When PbSiO3 (Pm-3m, no. 221) (biaxially strained by -4.5% in the (001) plane) is calculated with DFT (r2SCAN), the energy relative to the unstrained cell is 41.61 meV/atom and the mean in-plane stress, positive in tension is -15.73 GPa. When ZnCd2HgS3Se (Pm, no. 6) is calculated with hybrid DFT (HSE06), the density is 5.538 g/cm³, the mean distance to the nearest neighbour is 2.471 Å, the lattice constant a is 7.154 Å, the lattice constant b is 4.118 Å, the lattice constant c is 7.189 Å and the β of the conventional cell is 109.5 °. When PbZn3TeSe3 (Pm, no. 6) is calculated with DFT (PBEsol), the volume is 26.2 Å³ per atom. When SrS3 (Aea2, no. 41) is calculated with PBEsol+D3 (remark: without LO-TO splitting), the highest zone-center phonon is 468 cm⁻¹.